Computed values

crystal & system & functional & remark & log10 of the elementary-step rate per free surface site in s⁻¹ from the gas at p = 1 Torr and T = 25 °C & log10 of the elementary-step rate per free surface site in s⁻¹ from the gas at p = 1 Torr and T = 250 °C & log10 of the elementary-step rate per free surface site in s⁻¹ from the gas at p = 1 Torr and T = 600 °C & log₁₀[k(25 °C)/s⁻¹] for reaction from the adsorbed complex & log₁₀[k(250 °C)/s⁻¹] for reaction from the adsorbed complex & log₁₀[k(600 °C)/s⁻¹] for reaction from the adsorbed complex \\
\hline
α-quartz SiO2(10-10) with 7.6 vicinal silanols per nm² & etch step (*O)3Si(OH) + HF(g) → (*O)2SiF(OH) + *OH (HF breaking the Si-O back bond, with a neighbouring group of the surface as the proton's relay), periodic slab with a lateral area of 1.31 nm² & transition-state theory on rev-vdW-DF2//r2SCAN+rVV10 & r2SCAN+rVV10 missed its lab check on barriers & -23.8 & -12.8 & -6.9 & -23.7 & -8.4 & -0.3 \\